Computed values

| compound | space group | case | method | result | experiment |
|---|---|---|---|---|---|
| BaRuCoAs2 | I-4m2 | - | r2SCAN | (ρλ)_c 41.33 10⁻¹⁶ Ω m² | - |
| K2CdSnS4 | I-42m | +1.5% biaxial strain parallel to (110) | PBEsol | calculated band gap 2.1 eV | unstrained K2CdSnS4 (monoclinic): band gap = 2.2 eV |
| TiSi4C5 | I-4 | - | r2SCAN | volume 11 Å^3/atom | - |
| LiScAuIn | F-43m | - | MS2 | volume 18 Å^3/atom | - |
| Ba2Al7Sn | P-4m2 | - | r2SCAN | ΔHf -0.3 eV/atom | - |
| Rb3RhH6 | Fm-3m | uniaxial [110] strain of -0.8% | PBEsol+DMFT | calculated band gap 3.3 eV | - |
| Ca3SnSe4 | P4/mmm | under 2 GPa | r2SCAN | volume 26 Å^3/atom | - |
| SnSi3 | Cmcm | -1.5% biaxial strain parallel to (100) | AM05 | density of states N(E) averaged over approximately EF ± 0.2 eV 0.209 states/eV per atom; mean in-plane stress (negative in compression) -1.685 GPa | - |